DFT results

With PBE+U, we obtain for NdCoSeO6 [P-31c] a ΔE_f of -2.01 eV atom⁻¹.

Calculations on GaB3N2P2 [Amm2] with DFT-PBEsol yield a ΔE_f of -0.11 eV atom⁻¹.

Calculations on ordered Mg2Cd0.5Hg0.5As2 [Pm] with MACE-MPA-0 (machine-learned potential) yield a ΔE_f of -0.37 eV atom⁻¹.

With PET-OMat-S (machine-learned potential), we obtain for ordered Cs0.5K0.5H [R-3m] a ΔE_f of -0.18 eV atom⁻¹.

Calculations on CdMn3Te4 [P-3m1] with SevenNet-0 (machine-learned potential) (remark: not the ground state) yield a ΔE_f of -0.14 eV atom⁻¹.

With PET-MAD-S 1.6 (machine-learned potential), we obtain for Ti3MoSi4 [Pmmm] a ΔE_f of -0.41 eV atom⁻¹.

With PET-MAD-S 1.6 (machine-learned potential), we obtain for ScPt3B [Pm-3m] a ΔE_f of -0.68 eV atom⁻¹.

Calculations on LiTaF3 [R-3] with MS2 (remark: doubtful: it includes the strain energy of another functional's geometry) yield a ΔE_f of -2.30 eV atom⁻¹.

With revTPSS, we obtain for Hf2TiN3 [P2/m] (remark: doubtful: it includes the strain energy of another functional's geometry) a ΔE_f of -1.84 eV atom⁻¹.

With MACE-MPA-0 (machine-learned potential), we obtain for PbAl2HfO6 [I-42m] a ΔE_f of -2.71 eV atom⁻¹.

Calculations on Al6N5As [Cm] with DFT-PBE yield a ΔE_f of -0.98 eV atom⁻¹.

With DFT-PBE, we obtain for MoCo3Si8 [Cmmm] (remark: doubtful: it includes the strain energy of another functional's geometry) a ΔE_f of -0.24 eV atom⁻¹.